DFT results

## one additional F atom incorporated in an amorphous Ta₄N matrix, one cell, maximum saddle on the easiest long-range path, surrounding Ta at 2.11, 2.15, 2.25, 2.34 Å, zero-point energy excluded
r2SCAN results
remark: not checked against measurements; for H in metallic glasses such barriers are mostly above the measured ones; a learned potential made the glass
activation energy of permeation (per atom, from F2 gas): -1.02 eV
activation energy of diffusion: 2.51 eV

## one additional O atom incorporated in an amorphous TaB₂ matrix, one model cell, saddle point controlling the easiest unbounded migration path, neighbouring Ta (1.86, 1.95 Å) and B (2.19 Å), no ZPE
RPBE on rescaled r²SCAN geometries results
remark: not checked against measurements; one hop may have a higher saddle; for H in metallic glasses such barriers are mostly above the measured ones; a learned potential made the glass
activation energy of permeation (per atom, from triplet O2 gas): 1.50 eV
activation energy of diffusion: 3.60 eV

## an extra Cl atom in amorphous W4N, in one cell, at the highest saddle of the easiest endless path, with nearby atoms W 2.29, W 2.33, W 2.37, N 2.58, W 2.58, W 2.83, W 2.90 Å away, without zero-point energy
r2SCAN results
remark: not checked against measurements; for H in metallic glasses such barriers are mostly above the measured ones; a learned potential made the glass
activation energy of permeation (per atom, from Cl2 gas): 3.19 eV
activation energy of diffusion: 2.87 eV

## an extra S atom in amorphous W2N, in one cell, at the highest saddle of the easiest endless path, with nearby atoms W 2.28, W 2.28, W 2.32, W 2.36, N 2.40, N 2.58, W 2.86 Å away, without zero-point energy
PBEsol on rescaled r²SCAN geometries results
remark: not checked against measurements; an unconverged hop may be higher; for H in metallic glasses such barriers are mostly above the measured ones; a learned potential made the glass
activation energy of permeation (per atom, from triplet S2 gas): 1.25 eV

## one additional B atom incorporated in an amorphous Ru₅₀Ta₅₀ matrix, in one cell, at the highest saddle of the easiest endless path, with nearby atoms Ru 2.05, Ru 2.07, Ta 2.21, Ta 2.22, Ru 2.50, Ta 2.51, Ta 2.70 Å away, without zero-point energy
r2SCAN results
remark: not checked against measurements; one hop may have a higher saddle; an unconverged hop may be higher; a learned potential made the glass
activation energy of permeation (per atom, from α-rhombohedral B): 0.75 eV
activation energy of diffusion: 1.96 eV

## one additional He atom incorporated in an amorphous Ti₄₂Si₈N₅₀ matrix, average over simulation cells, zero-point energy not included
r2SCAN results
remark: not checked against measurements; a cell of the glass isn't fully settled; the settled glass's own saddles weren't calculated, which makes the barrier unsure; for H in metallic glasses such barriers are mostly above the measured ones; a learned potential made the glass
activation energy of permeation (per atom, from He gas): 2.57 eV

## an extra N atom in amorphous Ru37Ta37N26, mean over cells, without zero-point energy
RPBE on rescaled r²SCAN geometries results
remark: not checked against measurements; exchange with the host's own atoms wasn't searched, and may be easier; for H in metallic glasses such barriers are mostly above the measured ones; a learned potential made the glass
activation energy of permeation (per atom, from N2 gas): 1.29 eV
activation energy of diffusion: 2.01 eV

## one additional B atom incorporated in an amorphous Ti₄₂Si₈N₅₀ matrix, in one cell, at the highest saddle of the easiest endless path, with nearby atoms N 1.50, N 1.52, Ti 2.13, Ti 2.13, Ti 2.27, Ti 2.34, Ti 2.47, Ti 2.65 Å away, without zero-point energy
r2SCAN results
remark: not checked against measurements; for H in metallic glasses such barriers are mostly above the measured ones; a learned potential made the glass
activation energy of permeation (per atom, from α-rhombohedral B): 2.52 eV

## one additional C atom incorporated in an amorphous Ru₇₂B₂₈ matrix, in one cell, at the highest saddle of the easiest endless path, with nearby atoms Ru 1.89, Ru 1.90, Ru 2.05, Ru 2.13, Ru 2.31 Å away, without zero-point energy
PBEsol on rescaled r²SCAN geometries results
remark: not checked against measurements; for H in metallic glasses such barriers are mostly above the measured ones; a learned potential made the glass
activation energy of permeation (per atom, from diamond): 1.82 eV
activation energy of diffusion: 1.67 eV

## one additional N atom incorporated in an amorphous Ti₃₅Al₁₅N₅₀ matrix, saddle point that sets the percolation threshold energy in one cell, nearby Ti at 1.81, 1.98 and 2.23 Å, not ZPE-corrected
PBEsol on rescaled r²SCAN geometries results
remark: not checked against measurements; exchange with the host's own atoms wasn't searched, and may be easier; for H in metallic glasses such barriers are mostly above the measured ones; a learned potential made the glass
activation energy of permeation (per atom, from N2 gas): 1.58 eV
activation energy of diffusion: 3.50 eV

## one additional F atom incorporated in an amorphous Cu₅₀Ta₅₀ matrix, in one cell, at the highest saddle of the easiest endless path, with nearby atoms Cu 2.04, Ta 2.07, Ta 2.17, Cu 2.25 Å away, without zero-point energy
PBEsol on rescaled r²SCAN geometries results
remark: not checked against measurements; for H in metallic glasses such barriers are mostly above the measured ones; a learned potential made the glass
activation energy of permeation (per atom, from F2 gas): -0.72 eV
activation energy of diffusion: 1.70 eV

## an extra B atom in amorphous TiN, mean over cells, without zero-point energy
RPBE on rescaled r²SCAN geometries results
remark: not checked against measurements; an unconverged hop may be higher; for H in metallic glasses such barriers are mostly above the measured ones; a learned potential made the glass
activation energy of permeation (per atom, from α-rhombohedral B): 2.22 eV